DFT results

crystal & case & method & remark & log k (base 10, k in s⁻¹) for the surface reaction from the adsorbed state at 250 °C \\
\hline
amorphous SiO$_2$ with 4.1 OH/nm² & reaction O-H* + Hf(NEtMe)4 → O-Hf(NEtMe)3* + HNEtMe (Hf(NEtMe)4 = tetrakis(ethylmethylamido)hafnium) at a full inhibitor layer of butylphosphonic acid (bound by BuPO3H2 + OH* → PC4H10O3* + H2O; 3.4 per nm²), A = 1.45 nm², P = 10 Pa & transition-state theory on optB88-vdW//r²SCAN+rVV10 & not checked against measurements; from a constrained structure, not a true saddle; one patch of a glass that a learned potential made; the slab has a lower form; with estimated vibrations & -45.2 \\